Calculated properties

β-Ga2O3 (space group C2/m), F on O's site next to Li on Ga's site, charge +2, spin 3/2, on the Ga site with 4 O at a mean 1.84 Å and the O site with 4 Ga at a mean 2.01 Å, about Cs symmetry, nucleus: O with 1 Li at 1.89 Å and 2 Ga at 1.89 to 2.02 Å, 2.99 Å from the atom with the most spin, mean of 2 alike; PBEsol on HSE06 geometries (remark: the ground state is unsure); isotropic hyperfine interaction with the oxygen-17 nucleus -10.9 MHz; ¹⁷O anisotropic HFCC A_aniso (A∥ = A_iso + 2A_aniso) -32.2 MHz; ¹⁷O quadrupolar coupling constant C_Q -8.08 MHz; local spin population from Voronoi analysis 0.641 electrons
Ag3Sn (space group Pmmn, orthorhombic), Strukturbericht D0_a, b < c < a setting, shearing along [010] on (001), other stresses held at zero; RPBE; shear force per unit deformed area at 1.4% shear strain 0.34 GPa; shear force per unit deformed area at 3.5% shear strain 0.81 GPa; shear force per unit deformed area at 7% shear strain 1.46 GPa; shear force per unit deformed area at 8.8% shear strain 1.70 GPa; shear force per unit deformed area at 10.5% shear strain 1.85 GPa; shear force per unit deformed area at 11.5% shear strain 1.86 GPa
(001) SnF4, reaction SnI2* + F* + HI(g) → SnI3* + HF(g) at a top Sn atom (originally bonded to 6 F), 1.65 nm² surface cell; rev-vdW-DF2//r2SCAN+rVV10 (remark: not checked against measurements; a state may be metastable); ΔE of ligand uptake -0.25 eV
β-Si3N4(0001) facet functionalized with F at 6.0/nm² and NH at 6.0/nm², ligand transfer F* + SiCl3(CH3) → Cl* + SiFCl2(CH3), which hands Cl to a top Si atom (originally bonded to 3 N and 1 F), 1.50 nm² surface cell; r2SCAN+rVV10; ΔE_ZPE for the barrier measured from the adsorbed state 0.00 eV; ZPE correction to the transition-state energy (vs. separated reactants) 0.01 eV; zero-point energy contribution to the adsorption energy prior to reaction 0.02 eV; difference in zero-point vibrational energy between the separated products and the separated reactants -0.01 eV